Calculated properties

Formula	Case	Theory	Remark	Intrinsic activation energy (relative to the adsorbed reactant) [eV]	ETS relative to the separated reactants [eV]	Transition-state energy relative to the final state, ETS − EFS [eV]
amorphous SiO2 (1.4 free OH per nm²)	ligand transfer O* + CH3COCl → O-CO(CH3)* + Cl*, which hands Cl to a top Si atom (originally bonded to 4 O), 1.45 nm² cell	r2SCAN+rVV10	not checked against measurements; a higher saddle may lie on the way; a lower path may exist; one patch of a glass that a learned potential made; the barrier may be largely the molecule's release from another site; the site is in a strained three-membered ring; the surface is metastable, as it has a lower form	1.69	0.73	2.29